Computed values

Task: estimate the r²SCAN+rVV10//rev-vdW-DF2 result for the decomposition of CH₃O* into CH₃* and O* over Si/Ti-terminated TiSi₂(131) in the C54 phase (lattice constants ordered a < b < c) (remark: the same calculation in rev-vdW-DF2 missed its lab check).
Answer: forward activation barrier from the adsorbed reactant 1.44 eV

Q: What does LAK on r²SCAN geometries give for an H atom (neighbours Ga at 1.55 Å (which has 3 O), In at 2.29 Å (5 O); nearest O at 2.60 and 2.63 Å) at interstitial H (charge -1; as H on metal; nearest metals Ga at 1.5 Å, In at 2.3 Å, Ga at 3.2 Å, In at 3.3 Å and Ga at 3.3 Å) in amorphous In-Ga mixed oxide with a molar In-to-Ga ratio of 1:1 (remark: such values missed their lab check, which had only other elements; a learned potential made the glass; usually not the lowest form at this charge)?
A: The C_Q (e²qQ/h) of ²H is 0.083 MHz and the asymmetry η_Q of the quadrupole coupling tensor is 0.10.